{"compound": "diffusion of the pair of substitutional Cl and a vacancy on Al sites along the coincidence interface of Al3Sc(111) with O-terminated α-quartz SiO2(0001)", "system": "matched at 3:4 surface cells, rotated by 30°, SiO2 strained by 1.7% and 1.7%", "method": "RPBE", "remark": "the same calculation in r2SCAN missed its lab check; an idealized interface; a lower structure may exist", "E_seg relative to the same defect in bulk Al3Sc (negative = bound) [eV]": -4.39}
{"compound": "diffusion of the pair of substitutional Zr and a vacancy on Al sites along the Σ3 (112)[1-10] symmetric tilt grain boundary in L12 Al3Sc", "method": "PBEsol", "remark": "not checked against measurements", "E_seg relative to the same defect in bulk Al3Sc (negative = bound) [eV]": -2.22}